| Crystal | Symmetry | Case | Method | Result |
|---|---|---|---|---|
| tetragonal Y2Pd5Si2 | P4/mmm | germanium-on-silicon substitution, site fraction 1/8 | HSE12s | density of states within about 0.4 eV of the Fermi energy 0.263 states/eV per atom |
| Zr2InN MAX phase | - | boron-on-nitrogen substitution, site fraction 1/8 | DFT (LDA) | density of states within about 0.4 eV of the Fermi energy 0.394 states/eV per atom |
| tetragonal FeCo3Ga2 | P4/mmm | - | DFT-r2SCAN | density of states within about 0.4 eV of the Fermi energy 0.327 states/eV per atom; electron spin polarization in an energy window around EF 4.16 %; largest atomic spin magnetic moment 3.077 μB |
| orthorhombic NiPS | Pca2_1 | - | rMS-RPBEl | density of states within about 0.4 eV of the Fermi energy 0.572 states/eV per atom |
| tetragonal Sr2Ti2As2OF2 | I4/mmm | - | DFT-r2SCAN | density of states within about 0.4 eV of the Fermi energy 0.334 states/eV per atom |
| Zr3AlC2 MAX phase | - | - | DFT (LDA) | density of states within about 0.4 eV of the Fermi energy 0.324 states/eV per atom |
| monoclinic V4SeS3 | Pm | - | DFT-PBEsol | density of states within about 0.4 eV of the Fermi energy 0.873 states/eV per atom; ΔH_mix relative to VS (Pnma) and VSe (Pnma) 15.75 meV/atom |
| tetragonal V2PdCu | P4/mmm | silver-on-copper substitution, site fraction 1/8 | DFT-r2SCAN | density of states within about 0.4 eV of the Fermi energy 0.960 states/eV per atom |
| orthorhombic SnGe11 | C222 | lead-on-tin substitution, site fraction 1/4 | GFN1-xTB (tight binding) | density of states within about 0.4 eV of the Fermi energy 0.073 states/eV per atom |
| Ti3Al | I4/mmm | - | HSE03 | density of states within about 0.4 eV of the Fermi energy 0.773 states/eV per atom |
| tetragonal Ba2AuAg3Sn4 | P-4m2 | neutral vacancy on the barium sublattice, supercell size: 30 atoms | r²SCAN+SOC | density of states within about 0.4 eV of the Fermi energy 0.475 states/eV per atom |
| Cu3FeSe4 | P-43m | - | DFT-r2SCAN | density of states within about 0.4 eV of the Fermi energy 0.448 states/eV per atom; electron spin polarization in an energy window around EF 68.74 %; largest atomic spin magnetic moment 3.147 μB |
| tetragonal Ti2MoAl | P4/mmm | - | DFT-HSE06 | density of states within about 0.4 eV of the Fermi energy 0.487 states/eV per atom |
| PdPtSn | P21/m | - | DFT (LDA) | density of states within about 0.4 eV of the Fermi energy 0.272 states/eV per atom |
| hexagonal AuCu3 | P6_3/mmc | - | DFT-r2SCAN | density of states within about 0.4 eV of the Fermi energy 0.313 states/eV per atom |
| trigonal Rh2Cu | P-3m1 | - | r²SCAN+D3(BJ) | density of states within about 0.4 eV of the Fermi energy 1.133 states/eV per atom |